Computed values

Compound, Symmetry, Case, Functional, Result
tetragonal CrB, I41/amd, "(001) surface, ending in Cr over B", DFT (r2SCAN), outer atoms move out from slab middle (Cr) -0.01 Å
MgAl2SiN4(102) slab, I-42m, terminated by 2 N over MgAl2Si, DFT (r2SCAN), outer atoms move out from slab middle (N) 0.00 Å
barium strontium bismuth oxide Ba3SrBiO6, R-3, "(10-11) surface, terminated by a half-occupied layer of Bi over O and BaO", DFT (r2SCAN), outer atoms move out from slab middle (Bi) 0.20 Å
Ag2Ti2P2S11(001) slab, Pnma, terminated by 2 S over 2 Ag, r2SCAN+rVV10, outer atoms move out from slab middle (S) 0.03 Å